First-principles data

formula; symmetry; system; experiment; method; calculated bandgap energy [eV]
selenium (Se); No. 154; -; Se (hexagonal tellurium structure): band gap = 1.8 eV (298 K); HSE06+D3; 2.29
BeHg2ZnTe4; No. 25; -; -; GW (G0W0@r2SCAN); 1.26
Mg2STe; No. 122; under an applied pressure of 3 GPa; -; evGW0@r2SCAN; 4.20
Zr3C2As; P63/mmc; on the lattice of Ti3C2As; -; HSE06 hybrid DFT; 0.00
Tl2Ga3P3S3; No. 6; same cell size and shape as Tl2In3P3S3; -; DD-RSH-CAM; 1.08
Hg5SeTe4; No. 160; -; -; DFT-LDA; 0.00
La3Au3SbAs2H3; No. 146; -; -; HSE06 hybrid DFT; 0.69
Ag2Au2SnPbO4; C2; -1% biaxial strain in the (001) plane; -; GGA-PBEsol; 0.37
BaLa2Pt; No. 160; -; -; HSE12s; 0.00
Na2PbHgCl6; No. 146; ε_[1-100] = -0.75%, uniaxial; -; HSE06 hybrid DFT; 3.36
Y3Au2In; No. 123; -; -; HSE06 hybrid DFT; 0.00
H2HgNCl; No. 51; -; -; DD-r2SCANH; 5.00
ZrZnSn2; P4/mmm; on the lattice of ZrZnAl2; -; r2SCAN+SOC; 0.00
CaCdSn2O6; Imm2; -; -; HSE06 hybrid DFT; 3.16
GaAlB2As4; No. 6; -; -; HSE06 hybrid DFT; 1.05
V4CrNi; No. 123; -; -; HSEsol; 0.00